Simulation summary

At the PBEsol level, orthorhombic CuRh3Al4 [Pmmm] (remark: without LO-TO splitting) shows a top zone-centre optical mode of 344 1/cm.
At the r2SCAN level, trigonal MgCd4ZnSe6 [P3m1] shows a mass per unit volume of 5.118 g/cm^3, an average distance from each atom to its closest neighbor of 2.585 Å, an a-axis lattice constant of 4.256 Å, a c of 20.96 Å and a mean distance between the selenium site and the 4 closest atoms of 2.612 Å.